Computed values

| compound | method | ΔE for O2 release [eV per molecule] | mass of O2 liberated in step 1 per unit mass of starting material [%] |
|---|---|---|---|
| α-quartz O2Si | r²SCAN+U | 9.36 | 53.3 |